Computed values

Calculations on half-Heusler LiInSi with optB88-vdW yield a theoretical band gap of 0.2 eV.
Calculations on CaGa4O7 (space group C2/c) (+2.4% uniaxial strain along [100]) with GLLB-SC yield a theoretical smallest direct gap of 5.378 eV.
With PBEsol+DMFT, we obtain for TaWCo<sub>9</sub>Cu (space group R3m) a theoretical band gap of 0.0 eV.
Calculations on Ta<sub>2</sub>SnS<sub>4</sub>Se<sub>2</sub> (space group P3m1) with rev-vdW-DF2 yield a formation energy of -0.7 eV per atom.
Calculations on C<sub>6</sub>HF<sub>5</sub>O (space group Cc) (ε_[100] = -2%, uniaxial) with r2SCAN+D3(BJ) yield an energy relative to the unstrained cell of 0.205 meV/atom and a uniaxial stress, positive in tension of -0.266 GPa.
With vdW-DF-cx, we obtain for NbCoSe<sub>2</sub> (space group P-4m2) a density of states within about 0.2 eV of the Fermi level of 0.758 states/eV per atom, a mean Fermi velocity of 1.626 10⁵ m/s, a spin polarisation near the Fermi level of -1.55 % and a largest spin moment on one atom of 0.305 μB.
With BEEF-vdW, we obtain for r-BN (space group R3m) (at 4.5 GPa) (remark: doubtful) a hole mass (harmonic mean over directions) of 0.948 m_e.
Calculations on Cr2Co2C (space group R-3m) with MACE-MPA-0 (machine-learned potential) yield a lowest optical phonon at the zone centre (negative if imaginary) of 87.72 cm⁻¹.